First-principles data

Compound; Space group; System; Functional; Remark; Separation of the tungsten–silicon neighbours most extended by the load at 12.5% applied tensile strain [angstrom]; Separation of the tungsten–silicon neighbours most extended by the load at 15% applied tensile strain [angstrom]; Separation of the tungsten–silicon neighbours most extended by the load at 17.5% applied tensile strain [angstrom]; Separation of the tungsten–silicon neighbours most extended by the load at 20% applied tensile strain [angstrom]
pentatungsten trisilicide (W5Si3); I4/mcm; W5Si3-type structure, in tension along [110], other stresses relaxed; DFT-r2SCAN; past the first instability in r2SCAN; 2.769; 2.843; 2.919; 3.093